crystal; space group; case; method; result
Ta2WVS8; Imm2; -; DFT (LDA); electronic DOS in a window of about ±0.4 eV centered on the Fermi energy 0.563 states/eV per atom
Ti5Al6; Cmmm; -; DFT (PBEsol); electronic DOS in a window of about ±0.4 eV centered on the Fermi energy 0.741 states/eV per atom
ZrNbMn2; I41/amd; spins ferromagnetic; DFT (r2SCAN); "electronic DOS in a window of about ±0.4 eV centered on the Fermi energy 0.716 states/eV per atom; spin polarization near EF -41.41 %; maximum spin magnetic moment on a single atom 0.487 μ_B"
monoclinic TiHf₅C₂N₄; C2/m; +1% biaxial strain in the (001) plane; DFT (PBEsol); "electronic DOS in a window of about ±0.4 eV centered on the Fermi energy 0.281 states/eV per atom; strain-induced change in total energy 4.343 meV per atom; mean in-plane stress σ∥ (positive = tensile) 6.108 GPa"
orthorhombic Ni₃Pt₅; Cmmm; no spin; BLYP; electronic DOS in a window of about ±0.4 eV centered on the Fermi energy 1.782 states/eV per atom
Ba3Cu6SiGe2; C2/m; -; HSE12; electronic DOS in a window of about ±0.4 eV centered on the Fermi energy 0.276 states/eV per atom
Zr2TiCrS8; P-3m1; -; r2SCAN+rVV10; "electronic DOS in a window of about ±0.4 eV centered on the Fermi energy 0.221 states/eV per atom; spin polarization near EF 55.03 %; maximum spin magnetic moment on a single atom 2.894 μ_B"
tetragonal Ni₂SrGe₂; I4/mmm; -; DFT (r2SCAN); electronic DOS in a window of about ±0.4 eV centered on the Fermi energy 0.612 states/eV per atom